Simulation summary

transition-state theory on rev-vdW-DF2//r2SCAN+rVV10 predicts that the reaction Hf(NMe2)4 → HfC8H24N4(H)* (in which the surface's O-H bond parts, with what it took from the surface in brackets; Hf(NMe2)4 = tetrakis(dimethylamido)hafnium) at a full inhibitor layer of hexanethiol (bound by HexSH + OH* → C6H13S* + H2O; 4.2 per nm²) on amorphous HfO2 with 6.7 OH per nm² (1.19 nm² cell, gas at 10 Pa) (remark: not checked against measurements; one patch of a glass that a learned potential made; other bonds change too; the product can fall back, so it assumes a further step that takes 1 s; with estimated vibrations) has a log10(r_net / s⁻¹) per site at 150 °C, competing reactions neglected of -25.9, a log10(r_net / s⁻¹) per site at 250 °C, competing reactions neglected of -22.9 and a log10(r_net / s⁻¹) per site at 350 °C, competing reactions neglected of -22.4.
r2SCAN ΔSCF on r2SCAN+rVV10 geometries predicts that a Si atom (bonded to 2 H and 2 Cl) of intact adsorbed SiH2Cl2 on Ru(0001), with a quarter layer of O in hcp hollows (2×2) (coverage 0.99 per nm²) (remark: not checked against measurements; at best metastable, as a reacted form is lower) has a Si 2p3/2 core-electron binding energy shift (ΔCEBE) from Si attached to 2 H and 2 Cl in an isolated SiH2Cl2 molecule after adding the work function of the surface without adsorbate of -1.64 eV, an initial-state term of the Si 2p3/2 BE shift against Si with bonds to 2 H and 2 Cl in SiH2Cl2 vapour, after addition of the work function of the surface without the adsorbate of 0.69 eV and a final-state (screening) part of the Si 2p3/2 shift (relative to Si bonded to 2 H and 2 Cl in gaseous SiH2Cl2, after adding the adsorbate-free surface's work function) of -2.33 eV.
r2SCAN+rVV10 gives Y/Ta co-substituted HfO2 (monoclinic, P21/c) with cation fractions of 12.5% and 12.5%, respectively (stress-free, one quasi-random Hf24Y4Ta4O64 cell) (remark: not checked against measurements) an average high-frequency dielectric constant ε_∞ of 4.64.
DFT-PBEsol gives the Al3Sc(111)/O-terminated α-quartz SiO2(0001) coincidence interface with Cu substituted on Sc sites (one solute atom per 0.87 nm², matched at 3:4 surface cells, rotated by 30°, SiO2 strained by 1.7% and 1.7%) (remark: not checked against measurements; an idealized interface, with no sites tried inside the SiO2; the partner has distorted; a lower structure may exist; the solute relaxes over 1 Å off that site) an energy of the solute at its most stable segregation site minus that on a substitutional site in bulk Al3Sc of -0.85 eV.
DFT (r2SCAN) predicts that an O atom (bonded to 4 Zn; 3.46 Å from the defect) at an O vacancy holding two H (charge +2; as one H on metal and a hydroxyl; the missing O was bonded to 1 Ga and 3 Zn; nearest metals Ga at 1.9 Å, Zn at 1.9 Å, Zn at 2.1 Å, Zn at 2.8 Å and Zn at 3.3 Å) in amorphous Ga-Zn-O with Ga:Zn = 1:2 (remark: such values missed their lab check; a learned potential made the glass) has a C_Q (e²qQ/h) of ¹⁷O of 4.63 MHz and a quadrupolar asymmetry of 0.10.
DD-r2SCAN predicts that a C_i center in β-Si3N4 (net spin 1 μB at charge +1 and 2 μB at charge 0, in a metastable form at charge +1) (remark: such values missed their lab check) has a reorganization energy in charge state 0, from the optimized geometry of charge state +1 of 2.83 eV.
rev-vdW-DF2//r2SCAN+rVV10 gives the reaction [C4H10O3P]* + Ru(chd)(CO)3 → [C4H10O3P]Ru(chd)(CO)2* + CO (Ru(chd)(CO)3 = tricarbonyl(1,3-cyclohexadiene)ruthenium) at a full inhibitor layer of butylphosphonic acid (bound by BuPO3H2 + OH* → PC4H10O3* + H2O; 3.4 per nm²) on amorphous SiO2 with 4.1×10¹⁴ OH/cm² (1.45 nm² cell) (remark: not checked against measurements; from a constrained structure, not a true saddle; one patch of a glass that a learned potential made; the slab has a lower form) a transition-state level, with the zero of energy at the separated reactants of 1.25 eV and an activation barrier from the adsorbed state of 1.93 eV.
rev-vdW-DF2//r2SCAN+rVV10 gives the reaction Zn(N2H4)* + 2 F* → Zn vacancy + ZnF2(N2H4)(g) at a top Zn atom (originally bonded to 4 F and 1 O) on F-terminated wurtzite ZnO(10-10) with 11.9 F/nm² (1.34 nm² cell) (remark: not checked against measurements; the surface is metastable, as it has a lower form) an energy cost of releasing the etch product from the surface into the gas phase of 2.59 eV.